[PBEsol] Mg2AsCl(11-20) surface [R3m, No. 160], 8.7-Å-thick slab: surface formation energy = 0.30 J m⁻²